DFT results

With HISS, we obtain for the point defect Mn_Ga in monoclinic gallium sesquioxide (on the Ga site with 6 O neighbours at a mean 2.00 Å, net spin 4 μB at charge 0 and 5 μB at charge -1) (remark: such values missed their lab check) a vertical photoionization energy for electron emission from charge state -1 of 3.17 eV.

Calculations on an O atom (bonded to 2 In and 2 Zn at 1.93 to 2.25 Å) in amorphous phase of In-Ga-Zn-O with 5:1:6 cation stoichiometry (defect-free, quenched sample 1) with r2SCAN with semicore states (remark: such values missed their lab check; a learned potential made the glass) yield a NQCC C_Q for ¹⁷O of 2.19 MHz.

Calculations on a Vac_O-Vac_Hf pair in ordered Hf0.5Zr0.5O2 (Pc) (polar orthorhombic phase, Hf and Zr in alternate (001) planes, charge -1, spin 1/2, on the O site with 2 Hf and 1 Zr at a mean 2.11 Å, about C1 symmetry, nucleus: Zr with 7 O at 2.10 to 2.25 Å, 2.1 Å from the atom with the most spin) with PBEsol on HSE06 geometries (remark: this charge is never the stable one; the isotropic part lacks core polarization) yield an anisotropic component (A∥ − A_iso)/2 of the ⁹¹Zr hyperfine tensor of -0.83 MHz.

With harmonic transition-state theory on rev-vdW-DF2, we obtain for the dissociation of adsorbed CHCCH into adsorbed CHCC and H on Mo(321) (remark: this method missed its lab check on barriers) a 200 °C forward rate constant, log10(k/s⁻¹) of 7.6, a 300 °C forward rate constant, log10(k/s⁻¹) of 8.7, a 400 °C forward rate constant, log10(k/s⁻¹) of 9.4 and a log₁₀(k_−1/s⁻¹), reverse step, per site with θ = 1 for each reacting adsorbate, T = 300 °C of 3.4.

Calculations on a bilayer of α-In2Se3-type Ga2S3 (fourfold side down) midway between AbBcA BcCaB and AbBcA CaAbC stacking (sites lettered from the bottom, anions in capitals) with rev-vdW-DF2 (remark: not checked against measurements) yield a dipole potential step (upper vacuum relative to lower vacuum) of -2755.4 mV.

Calculations on the point defect W_Ga in gallium mononitride with r2SCAN meta-GGA yield a nearest-neighbour W–N distance, charge state +3 of 1.88 Å, an off-center displacement of W (charge state +3) of 0.04 Å, a nearest-neighbour W–N distance, charge state +2 of 1.93 Å, an off-center displacement of W (charge state +2) of 0.07 Å, a nearest-neighbour W–N distance, charge state +1 of 1.99 Å and an off-center displacement of W (charge state +1) of 0.10 Å.

With r2SCAN meta-GGA, we obtain for an SnS-type monolayer of SnS (at +1% biaxial strain, relaxed from a polar start) (remark: not checked against measurements) a valence band maximum with respect to the top-surface vacuum level of -5.064 eV and an E_C − E_vac,top of -3.080 eV.

Calculations on gaseous InCl(OtBu)⁻ (singlet, anion of: (tert-butoxo)chloroindium) with ωB97X-D3(BJ) yield a d(In–Cl) of 2.597 Å, a d(In–O) of 2.098 Å and a θ(Cl–In–O) of 100 °.

With PW6B95-D3(BJ)//ωB97X-D3(BJ), we obtain for the product complex of the gas-phase ligand exchange Sc(MeCp)3 + AlH3 → ScH(MeCp)2 + AlH2(MeCp) (singlet) (remark: not checked against measurements) an enthalpy minus the summed enthalpies of the isolated reactants, all at 298 K of -143.2 kJ/mol.

With CCSD(T)//ωB97X-D3(BJ), we obtain for the gas-phase electron-impact dissociative ionization e + ClO3F → ClO3⁺ + F + 2e (remark: not checked against measurements) a reaction threshold energy from thermochemistry at 0 K of 13.62 eV.

With PBEsol + non-self-consistent spin-orbit coupling on rescaled r2SCAN geometries, we obtain for a free-standing 1.32 nm diameter [100] nanowire of columbium (Im-3m) (25 atoms per repeat, 300 K, current along the wire) (remark: not checked against measurements; functionals differ widely on its moments; the k-mesh may miscount a channel) a conductance in the ballistic limit (Fermi energy shifted by -0.2 eV) of 23.9 G₀, a conductance in the ballistic limit (Fermi energy shifted by -0.1 eV) of 27.5 G₀, a conductance in the ballistic limit (Fermi energy shifted by +0.1 eV) of 25.6 G₀ and a conductance in the ballistic limit (Fermi energy shifted by +0.2 eV) of 22.8 G₀.

Calculations on the gas-phase dissociative electron attachment e⁻ + Si(SiMe3)F2 → SiF2⁻ + SiMe3 with ωB97M-V//ωB97X-D3(BJ) (remark: not checked against measurements) yield a reaction threshold energy from thermochemistry at 0 K of 1.07 eV.

With ωB97X-D3(BJ), we obtain for the transition state of the gas-phase protolysis Pt(acac)2 + N2H4 → Pt(NH2NH)(acac) + Hacac (singlet path; Hacac: acetylacetone (enol), acac: acetylacetonate) a forming H–O bond length of 0.99 Å and a H–O Mayer bond order (forming bond) of 0.82.

Calculations on the reaction [C5H7O2]* + MoF6 → F* + [C5H7O2]MoF5* at a full inhibitor layer of acetylacetone (enol) (bound by Hacac → C5H7O2* + ½ H2; 2.7 per nm²) on W(110) (clean surface) (1.48 nm² cell) with optB88-vdW//r2SCAN+rVV10 (remark: not checked against measurements) yield a reaction energy before product desorption, relative to the separated reactants of -0.62 eV.

With LAK ΔSCF on r2SCAN geometries, we obtain for a metal with a share of the trapped electrons at interstitial H (charge -1; with two electrons trapped on metals) in amorphous phase of In-Ga-Zn-O with 1:2:1 cation stoichiometry (remark: not checked against measurements; a learned potential made the glass; some sites may ionize in a larger cell; most sites include a lasting rearrangement of the glass; most sites are probably less stable than at charge +1) a 1σ width of the Ga 2p core-level shift (CLS) distribution for the 8 sites where that species is Ga of 0.33 eV and a 1σ width of the In 3d core-level shift (CLS) distribution for the 14 sites where that species is In of 0.31 eV.

Calculations on gaseous Si(tBu)Cl2 (name: (tert-butyl)dichlorosilicon) with r2SCAN-D4//ωB97X-D3(BJ) (remark: this method's mean absolute error is over its lab check's limit) yield an adiabatic electron affinity EA_ad of 2.04 eV.

With HISS + transition-state theory with a kT/h prefactor, we obtain for a V_O defect in the vicinity of the interface between a-Al2O3 and the (11-20) surface of ZnO (5.5 Å into the ZnO from interface 1, total charge +1, reaction: H in the O vacancy → the vacancy + H on a nearby anion) (remark: one path at one site in one model; not checked against measurements) a common logarithm of the forward rate coefficient in s⁻¹, with zero-point correction, at 125 °C of -15.7 and a common logarithm of the forward rate coefficient in s⁻¹, with zero-point correction, at 400 °C of -3.8.

With a collision-limit estimate on PBE0-D3(BJ), we obtain for the gas-phase reaction Co(CO)4 → Co(CO)3 + CO (remark: not checked against measurements) a common logarithm of an upper bound on the high-pressure-limit rate constant in s⁻¹ at 200 °C of 4.1, a common logarithm of an upper bound on the high-pressure-limit rate constant in s⁻¹ at 300 °C of 6.4 and a common logarithm of an upper bound on the high-pressure-limit rate constant in s⁻¹ at 400 °C of 8.1.

Calculations on the reaction Si-C + NH3 → Si-NH2 + H-C of one molecule with one Si-C bond in a-SiBCN containing 8 at.% H (Si28B24N54C8H10 cell) (at one 1.81 Å bond picked as typical, with the attacked Si bonded to 2 N and 2 C, and the leaving C to 2 B and 2 Si at angles of 81°, 104° and 132° to the bond) with PBE0-D3(BJ) on r2SCAN+rVV10 geometries (remark: the glass is a bond-switching model; this glass's gap and easiest reactions may be those of defects) yield a computed gamma-point energy gap of the simulation cell before exposure to the molecule of 4.30 eV and a computed Γ-point band gap of the supercell in the pre-reaction complex of 4.28 eV.

Calculations on one NO molecule in amorphous C96H54 (a-C:H, [H] = 36 at.%) (at one cell's bottleneck, in a ring of 26 C atoms, centred 1.38 Å from the nearest atom of the undisturbed glass, closest contact N to H 1.56 Å) with r2SCAN+rVV10 (remark: not checked against measurements; the glass is a bond-switching model; the search can miss sites where the gas takes an electron or reacts; the barrier is only a lower bound for its path) yield an activation energy for permeation, from the gas phase to the top of the easiest path through the glass of 1.48 eV, a percolation barrier for diffusion through the glass, measured from the deepest site of 1.87 eV and a ZPE correction to the permeation barrier of 0.06 eV.

Calculations on the gas-phase dissociative ionization e⁻ + SnF4(NHMe2) → SnF4 + HNMe2⁺ + 2 e⁻ with ωB97M-V//ωB97X-D3(BJ) (remark: not checked against measurements) yield a reaction threshold energy from thermochemistry at 0 K of 9.64 eV.

Calculations on the aqueous cleavage of the Si-H bond of SiF3-H by OH⁻ (3 further explicit waters, etchant at 1 mol/L, associative path) with ωB97M-V/SMD//B3LYP-D4 (remark: this method missed its lab check; the change with temperature is unreliable) yield a ΔG‡ at 80 °C (maximum rise in G from the reactants or any prior minimum) of 100.1 kJ/mol and a log10 of the reaction rate per bond in 1/s from the Eyring equation at 80 °C with 1 M etchant of -1.9.

Calculations on the gas-phase reaction NiCp2 + H2O → NiCp(OH) + CpH with PBE0-D3(BJ) (remark: not checked against measurements) yield a ΔH(298 K) of reaction of 96.0 kJ/mol and a ΔS(298 K, 1 bar) for the reaction of 60 J/(mol K).

With r2SCAN meta-GGA, we obtain for N on O's site in amorphous In-Ga-Zn oxide (In:Ga:Zn = 1:1:2) (mean over sites) (remark: a learned potential made the glass; not checked against measurements, and a related check on crystals missed) a (+/−) CTL above the VBM of 0.53 eV.

Calculations on MnP-type NiSi (Pnma) with r2SCAN + spin-orbit coupling (remark: not checked against measurements) yield a ballistic conductance per unit area across the (001) plane of 0.509 ×10¹⁵ S/m², a ballistic conductance per unit area across the (100) plane of 0.638 ×10¹⁵ S/m², a ballistic conductance per unit area across the (010) plane of 0.559 ×10¹⁵ S/m², a ballistic conductance per unit area across the (110) plane of 0.602 ×10¹⁵ S/m², a ballistic conductance per unit area across the (101) plane of 0.623 ×10¹⁵ S/m² and a ballistic conductance per unit area across the (011) plane of 0.560 ×10¹⁵ S/m².

Calculations on rutile TiO2 ((110) film at +3% biaxial strain, space group Ima2) with DD-PBE0 on r2SCAN+rVV10 geometries (remark: not checked against measurements) yield a computed band gap of 3.2 eV.

Calculations on an O atom (bonded to 4 In; 2.67 Å from the defect) at an O vacancy (charge 0; the missing O was bonded to 3 In; nearest metals In at 1.7 Å, In at 1.8 Å, In at 2.8 Å, In at 3.3 Å and In at 3.7 Å) in amorphous In-Zn mixed oxide with a molar In-to-Zn ratio of 2:1 with HSE06 on r2SCAN geometries (remark: such values missed their lab check; a learned potential made the glass; the sign means little, as η is near 1) yield a NQCC C_Q for ¹⁷O of 1.65 MHz.

Calculations on Hf on In's site next to interstitial O in InGaZnO4 (P2/m) (Ga and Zn ordered in rows, charge +1, C1 but nearly Cs symmetry, local vibrational mode: the only one, mainly a stretch of O-O) with r2SCAN meta-GGA yield a fraction of the mode's kinetic energy on one O atom 1.45 Å from the defect O atom of 0.53 and a fraction of the mode's kinetic energy localized on the defect's O atom of 0.47.

Calculations on the gas-phase dissociative ionization e⁻ + NiMe2 → NiMe + CH3⁺ + 2 e⁻ with r2SCAN-D4//ωB97X-D3(BJ) (remark: not checked against measurements; a ground state's spin is unsure) yield a reaction threshold energy from thermochemistry at 0 K of 12.08 eV.

With HSE06-D3(BJ)//r2SCAN+rVV10, we obtain for the etch step (*Si)2(*SiH)SnH + HCl(g) → (*Si)2SnHCl + *SiH2 (HCl breaking the Sn-Si dimer bond; Sn in place of the reacting Si atom) on silicon (100) surface in the 2×1 reconstruction with one hydrogen atom at each end of every dimer (1.18 nm² cell) (remark: not checked against measurements) an initial-state adsorption energy E_ad (negative for binding) of -0.18 eV and a reaction energy from separated reactants to product of -0.62 eV.

With HSE06 (relaxed in HSE06), we obtain for oxygen vacancy (V_O) in amorphous indium gallium oxide with In:Ga = 1:2 (mean over samples, Fermi level at the conduction band minimum, against ½O2) (remark: a learned potential made the glass; not checked against measurements) a formation energy of the energetically most favourable site, charge +2 of 2.36 eV and a formation energy of the energetically most favourable site, charge 0 of 2.58 eV.

Calculations on the gas-phase dissociative ionization e⁻ + Ph → C6H4⁺ (SMILES c1ccccc#1) + H + 2 e⁻ (parent molecule: phenyl radical) with B2GP-PLYP-D3(BJ)//ωB97X-D3(BJ) (remark: not checked against measurements) yield a reaction threshold energy from thermochemistry at 0 K of 13.00 eV.